First-principles data

| Compound | Functional | Remark | d_TS(C–C) of the breaking bond [Å] | ν‡ (magnitude of the imaginary frequency, fixed slab) [cm-1] | q_Bader(ads) at the TS [e] | Zero-point energy correction to the forward activation energy [eV] |
|---|---|---|---|---|---|---|
| c-[CCHCHCHCH]* → CHCHCHCHC* on Mo(321) | rev-vdW-DF2 | the barrier may be far too high, as the path may not begin at the reactant's lowest pose | 1.92 | 368 | -1.61 | -0.19 |
| surface reaction CH3C_ads → CH3_ads + C_ads at the Al-terminated (110) surface of Al3Ta | rev-vdW-DF2 | - | 2.12 | 576 | -2.50 | -0.09 |